According to r²SCAN+rVV10 on rev-vdW-DF2 geometries, lone potassium adatom on suspended monolayer 1H-TaS₂ with one oxygen dopant replacing an S atom of the upper face (remark: not checked against measurements; noisy, as this method makes the sheet falsely magnetic) has a barrier to pass through the sheet from where it lands (from above) of 8.26 eV and a barrier to pass through the sheet from where it lands (from below) of 8.05 eV. According to binary-encounter-Bethe (BEB) theory on Hartree-Fock orbitals with an ωB97M-V threshold, gaseous NiCp (name: (cyclopentadienyl)nickel) (remark: not checked against measurements; Hartree-Fock's electronic state may differ from DFT's) has an electron-impact ionization rate coefficient (Maxwellian electrons, kT = 2 eV) of 1e-15 m³/s, an electron-impact ionization rate coefficient (Maxwellian electrons, kT = 3 eV) of 5.2e-15 m³/s, an electron-impact ionization rate coefficient (Maxwellian electrons, kT = 5 eV) of 2.5e-14 m³/s and an electron-impact ionization rate coefficient (Maxwellian electrons, kT = 10 eV) of 1.1e-13 m³/s. According to r²SCAN+rVV10, Sc-doped layered hexagonal GaN (8.33% of cation sites, layers held flat) (epitaxially strained to the (0001) plane of the wurtzite phase at -1% biaxial strain, single Ga₄₄Sc₄N₄₈ SQS) (remark: the same calculation in HSE06 missed its lab check) has a calculated band gap (counting any defect levels) of 2.6 eV. At the HSE level, the complex formed by a Sn-site vacancy and H at an interstitial site (V_Sn–Hᵢ) in rutile SnO₂ (global-minimum configuration found for each charge state) (remark: not checked against measurements) shows a transition level above valence band (-2/-3) of 2.14 eV, a pressure coefficient of the transition level's height above the valence band (-2/-3) of 7 meV/GPa and a pressure coefficient of the transition level's depth below the conduction band (-2/-3) of 48 meV/GPa. According to PBEsol on rescaled r²SCAN geometries, a free-standing 0.83 nm thick (111) film of Cu (Fm-3m) (4 atomic layers, 300 K, current along [1-21]) (remark: not checked against measurements) has a ballistic conductance per width (Fermi level shifted by -0.2 eV) of 12.0 G₀/nm, a ballistic conductance per width (Fermi level shifted by -0.1 eV) of 12.1 G₀/nm, a ballistic conductance per width (Fermi level shifted by +0.1 eV) of 12.5 G₀/nm and a ballistic conductance per width (Fermi level shifted by +0.2 eV) of 12.6 G₀/nm. At the RPBE ΔSCF on r²SCAN+rVV10 geometries level, a surface Ru atom (bonded to 9 Ru, and to F of the adsorbate; 1.2 Å below the adsorbate-free surface's top heavy atom; one of 2 alike) beside intact adsorbed HfF4 on Ru(0001) surface with a 1/4 ML p(2×2) oxygen adlayer in hcp hollow sites (surface coverage 0.99 nm⁻²) (remark: its lab check passed, but had no case like this) shows a core-level Ru 3d5/2 binding energy (from the Fermi level, calibrated to one measured line) of 279.66 eV and a core-level Ru 3d5/2 binding-energy shift (relative to the substrate's own line) of -0.33 eV. According to r²SCAN+rVV10, Ba-doped Sr₃Ti₂O₇ (Ruddlesden-Popper phase, 2 Sr replaced per 2 formula units) (lowest arrangement found, stress-free, space group I4/mmm, the ideal Ruddlesden-Popper cell's axes a ≤ b) (remark: this method missed its lab check) has a soft-mode frequency along a of 80 cm-1, a soft-mode frequency along b of 80 cm-1, a soft-mode frequency along c of 210 cm-1, a soft-mode share of the ionic permittivity along a of 0.50, a soft-mode share of the ionic permittivity along b of 0.50 and a soft-mode share of the ionic permittivity along c of 0.26. According to ωB97M-V without VV10//ωB97X-D3(BJ), gaseous LuBr (name: lutetium monobromide) has a dipole moment of 2.81 D. At the r²SCAN+rVV10 level, the etch step (*Si)3SiH + H2O2(g) → (*Si)2SiH(OH) + *Si(OH) (H2O2 breaking the Si-Si back bond) on Si(111), with one H on each top Si atom (1.15 nm² cell) shows a length of the new Si-O bond in the product (shorter of two) of 1.69 Å and a length of the new Si-O bond in the product (longer of two) of 1.73 Å. According to r²SCAN + spin-orbit coupling + Boltzmann transport with a constant mean free path, kingstonite (Rh₃S₄) (r2SCAN-relaxed structure, c < a < b) (remark: not checked against measurements) has a transverse orbital magnetoresistance Δρ/ρ (averaged over three axes, with field times mean free path at 100 T nm) of 0.82 %, a transverse orbital magnetoresistance Δρ/ρ (averaged over three axes, with field times mean free path at 1000 T nm) of 29 %, a longitudinal orbital magnetoresistance Δρ/ρ (averaged over three axes, with field times mean free path at 100 T nm) of 0.46 % and a longitudinal orbital magnetoresistance Δρ/ρ (averaged over three axes, with field times mean free path at 1000 T nm) of 20 %. According to r²SCAN, a vacant O site near the interface of SiO₂ on both polar faces of GaN (0.7 Å into amorphous SiO₂ from interface 1 (Ga face, (0001), of GaN), site bonded to 2 Ga + 1 Si) (remark: one site in one model; includes a wider rearrangement of the stack; the same calculation in HSE06 missed its lab check) has an effective correlation energy U (charge -1) of 0.65 eV. At the optB88-vdW//rev-vdW-DF2 level, adsorbed CH₂N on Al/Co-terminated CoAl(110) (remark: the same calculation in rev-vdW-DF2 missed its lab check) shows a formation energy (against CH4(g), NH3(g) and H2(g)) of 0.50 eV.